Computed values

triclinic Ba$_{2}$As$_{2}$TeO$_{9}$ (space group #2)
functional: r2SCAN
band gap pressure coefficient: -21.2 meV/GPa
calculated derivative of the band gap with respect to ln V: 1.01 eV
calculated rate of change of the minimum vertical gap with the natural logarithm of volume: 1.19 eV
bulk modulus (K): 47.6 GPa

Ag3Ga(PO4)2 (space group C2/m)
functional: r2SCAN
band gap pressure coefficient: 16.7 meV/GPa
calculated derivative of the band gap with respect to ln V: -1.73 eV
calculated rate of change of the minimum vertical gap with the natural logarithm of volume: -4.22 eV
bulk modulus (K): 104 GPa